DFT results

PBEsol predicts that MgSc3Zn (Cmcm) has a Θ_D (elastic) of 385.2 K.

PBEsol gives rhombohedral RhCo₄ (R3̄m) an E_form of 0.08 eV atom⁻¹.

HSE06+D3(BJ) predicts that neutral Se on the Te site (site 1 of 2) in trigonal Hf₄SSe₅Te₂ (P3m1) (36-atom supercell, referenced to the pure elements) (remark: doubtful: it includes the strain energy of another functional's geometry) has an energy of formation of -0.81 eV.

r2SCAN+D3(BJ) gives triclinic BiSbSe₄ (P1̄) (remark: doubtful) a reciprocal of the direction-averaged inverse hole effective mass of 0.812 m_e.

PBEsol gives the (110) surface of Ni5Ge (Cmme) (4.0 Å film) a density of states within about 0.2 eV of the Fermi energy of 1.595 states/eV per atom, a degree of spin polarisation around E_F of -62.41 % and a max. atomic spin moment m_s of 0.545 Bohr magnetons.

PBEsol predicts that a (100) slab of tetragonal YAg₂GaAl (P4/nmm) (slab thickness = 6.2 Å) has a surface energy γ of 1.34 J/m2.

PBEsol gives monoclinic In₄AlAs₃Sb₂ (Cm) (remark: without LO-TO splitting) a highest optical phonon frequency at Γ of 327 1/cm.

OFR2 gives the (100) surface of CoAl3 (P42/mnm) (6.2 Å film) an E_vac − E_F of 4.26 eV.

HSE06 predicts that Cd substituting for Ga (site 2 of 2) in Rb2LiGaF6 (R-3m) (1 in 4) has a calculated largest energy gap near the Fermi level of 6.879 eV, a calculated ε(lowest unoccupied) − ε(highest occupied) of 0.000 eV, a net spin magnetisation per cell of 1 Bohr magnetons and a max. atomic spin moment m_s of 0.149 Bohr magnetons.

r²SCAN predicts that a (010) slab of orthorhombic Cu₂GeS₂Se (Imm2) (slab thickness = 16.8 Å) (remark: doubtful: the gap is so narrow that the bands may be crossed or inverted) has a calculated band gap of 0.09 eV.

HISS gives a (010) slab of monoclinic ScIn₂GaN₄ (Cm) (slab thickness = 6.4 Å) a calculated minimum vertical band gap of 1.295 eV.

PBEsol predicts that hexagonal W₂Fe₃Si (P6₃/mmc) has a net spin moment of 0.70 μB per atom.

PBEsol predicts that YScAg4 (P4/mmm) has a lowest q = 0 optical phonon frequency ν_opt (minus sign if imaginary) of 83.91 1/cm.

PBEsol gives a neutral missing Zr atom (site 2 of 2) in orthorhombic Hf₄Zr₂C₃N₃ (Pmm2) (24-atom supercell, referenced to the pure elements) an energy of formation of 5.21 eV.

r²SCAN gives a (100) slab of tetragonal TaIr₈ (I4/mmm) (slab thickness = 8.2 Å) a calculated band gap of 0.00 eV.

r2SCAN+SOC gives a (112̄0) slab of rhombohedral RuRh₂Pd (R3̄m) (slab thickness = 5.4 Å) a surface energy γ of 2.53 J/m2.